According to r2SCAN+rVV10, Tl2ThPuSe4 (P2/m) has a states at the Fermi level per eV per atom of its element (Tl 6s) of 0.001, a states at the Fermi level per eV per atom of its element (Tl 6p) of 0.017, a states at the Fermi level per eV per atom of its element (Th 6d) of 0.30, a states at the Fermi level per eV per atom of its element (Th 5f) of 0.077, a states at the Fermi level per eV per atom of its element (Pu 6d) of 0.16 and a states at the Fermi level per eV per atom of its element (Pu 5f) of 1.16.

According to r2SCAN+rVV10, La5Te5S (C2/m) has a states at the Fermi level per eV per atom of its element (La 5d) of 0.76, a states at the Fermi level per eV per atom of its element (La 4f) of 0.13, a states at the Fermi level per eV per atom of its element (Te 5s) of 0.001, a states at the Fermi level per eV per atom of its element (Te 5p) of 0.062 and a states at the Fermi level per eV per atom of its element (S 3p) of 0.034.

According to r²SCAN, LaCoGeSi2 (I4mm) has a states at the Fermi level per eV per atom of its element (La 5d) of 0.23, a states at the Fermi level per eV per atom of its element (La 4f) of 0.12, a states at the Fermi level per eV per atom of its element (Co 3d) of 0.52, a states at the Fermi level per eV per atom of its element (Ge 4s) of 0.013, a states at the Fermi level per eV per atom of its element (Ge 4p) of 0.35 and a states at the Fermi level per eV per atom of its element (Si 3p) of 0.16.

According to r²SCAN, Ca4RhAg2 (R-3m) has a states at the Fermi level per eV per atom of its element (Ca 3d) of 0.37, a states at the Fermi level per eV per atom of its element (Rh 4d) of 0.25 and a states at the Fermi level per eV per atom of its element (Ag 4d) of 0.026.

According to r²SCAN, Y8Ag2Ga (C2/m) has a states at the Fermi level per eV per atom of its element (Y 4d) of 0.64, a states at the Fermi level per eV per atom of its element (Ag 4d) of 0.040, a states at the Fermi level per eV per atom of its element (Ga 4s) of 0.019 and a states at the Fermi level per eV per atom of its element (Ga 4p) of 0.23.

At the r²SCAN level, La2In8Ga (P4/mmm) shows a states at the Fermi level per eV per atom of its element (La 5d) of 0.48, a states at the Fermi level per eV per atom of its element (La 4f) of 0.13, a states at the Fermi level per eV per atom of its element (In 5s) of 0.082, a states at the Fermi level per eV per atom of its element (In 5p) of 0.27, a states at the Fermi level per eV per atom of its element (Ga 4s) of 0.097 and a states at the Fermi level per eV per atom of its element (Ga 4p) of 0.14.

At the r²SCAN level, V3WFe2 (Cmmm) shows a states at the Fermi level per eV per atom of its element (V 3d) of 0.88, a states at the Fermi level per eV per atom of its element (W 5d) of 0.25 and a states at the Fermi level per eV per atom of its element (Fe 3d) of 0.43.

At the r²SCAN level, BaAu3Ge (P4/nmm) shows a states at the Fermi level per eV per atom of its element (Ba 5d) of 0.77, a states at the Fermi level per eV per atom of its element (Au 5d) of 0.065, a states at the Fermi level per eV per atom of its element (Ge 4s) of 0.093 and a states at the Fermi level per eV per atom of its element (Ge 4p) of 0.39.

According to r²SCAN, Mg2ZrCu (P4mm) has a states at the Fermi level per eV per atom of its element (Zr 4d) of 1.11 and a states at the Fermi level per eV per atom of its element (Cu 3d) of 0.11.

According to r2SCAN+rVV10, Ba3AsI2 (C2/m) has a states at the Fermi level per eV per atom of its element (Ba 5d) of 0.70, a states at the Fermi level per eV per atom of its element (As 4s) of 0.001, a states at the Fermi level per eV per atom of its element (As 4p) of 0.058 and a states at the Fermi level per eV per atom of its element (I 5p) of 0.029.

At the r²SCAN level, Mn5C2 (C2/c) shows a states at the Fermi level per eV per atom of its element (Mn 3d) of 0.42 and a states at the Fermi level per eV per atom of its element (C 2p) of 0.11.

According to r²SCAN, YMgZr2 (P4mm) has a states at the Fermi level per eV per atom of its element (Y 4d) of 1.24 and a states at the Fermi level per eV per atom of its element (Zr 4d) of 1.00.

At the r²SCAN level, Cr5Se6 (P-31c) shows a states at the Fermi level per eV per atom of its element (Cr 3d) of 0.50 and a states at the Fermi level per eV per atom of its element (Se 4p) of 0.18.

At the r²SCAN level, Heusler Ni2MnGe (Fm-3m) shows a states at the Fermi level per eV per atom of its element (Ni 3d) of 0.59, a states at the Fermi level per eV per atom of its element (Mn 3d) of 0.30, a states at the Fermi level per eV per atom of its element (Ge 4s) of 0.056 and a states at the Fermi level per eV per atom of its element (Ge 4p) of 0.37.

At the r²SCAN level, Pt3Si (P4/mbm) shows a states at the Fermi level per eV per atom of its element (Pt 5d) of 0.19 and a states at the Fermi level per eV per atom of its element (Si 3p) of 0.045.

At the r²SCAN level, CaAu11Sn (C2/m) shows a states at the Fermi level per eV per atom of its element (Ca 3d) of 0.21, a states at the Fermi level per eV per atom of its element (Au 5d) of 0.075, a states at the Fermi level per eV per atom of its element (Sn 5s) of 0.10 and a states at the Fermi level per eV per atom of its element (Sn 5p) of 0.40.